Simulation summary

At the transition-state theory on HSE06-D3(BJ)//r2SCAN+rVV10 with a CCSD(T) cluster correction level, the etch step (*Si)3Si• + HBr(g) → (*Si)3SiBr + H(g) (the dangling bond taking Br from HBr) on Si(111) with one F on each top Si atom (1.15 nm² cell) (remark: this method missed its lab check on barriers; semilocal DFT tends to lower or remove radicals' barriers) shows a log10 of the reaction rate per free site (s⁻¹) from the gas at 1 Torr and 25 °C of -3.3, a log10 of the reaction rate per free site (s⁻¹) from the gas at 1 Torr and 250 °C of -0.1, a log10 of the reaction rate per free site (s⁻¹) from the gas at 1 Torr and 600 °C of 1.8, a log10 of the rate coefficient in s⁻¹ for crossing the activation barrier from the adsorbed state, 25 °C of 2.2, a log10 of the rate coefficient in s⁻¹ for crossing the activation barrier from the adsorbed state, 250 °C of 6.9 and a log10 of the rate coefficient in s⁻¹ for crossing the activation barrier from the adsorbed state, 600 °C of 9.5.
At the transition-state theory on ωB97M-V//r2SCAN+rVV10 level, the etch step (*O)3SiF + HF(g) → (*O)2SiF2 + *OH (HF breaking the Si-O back bond) on amorphous SiO2 (4.1 OH/nm²) (at a site where one Si atom starts bonded to F at 1.59, O at 1.60, O at 1.63, O at 1.63 Å, 1.45 nm² cell) (remark: r2SCAN+rVV10 missed its lab check on barriers; one patch of a glass that a learned potential made; one site of one small amorphous model; the reference surface relaxed to a lower form; the surface is metastable, as it has a lower form) shows a log10 of the reaction rate per free site (s⁻¹) from the gas at 1 Torr and 25 °C of -9.0, a log10 of the reaction rate per free site (s⁻¹) from the gas at 1 Torr and 250 °C of -4.0, a log10 of the reaction rate per free site (s⁻¹) from the gas at 1 Torr and 600 °C of -1.3, a log10 of the rate coefficient in s⁻¹ for crossing the activation barrier from the adsorbed state, 25 °C of -7.0, a log10 of the rate coefficient in s⁻¹ for crossing the activation barrier from the adsorbed state, 250 °C of 1.2 and a log10 of the rate coefficient in s⁻¹ for crossing the activation barrier from the adsorbed state, 600 °C of 5.6.